DFT results

amorphous Ga37Mg29In28Sn6 oxide
functional: r2SCAN+rVV10
remark: a learned potential made the glass
density d: 5.38 g cm⁻³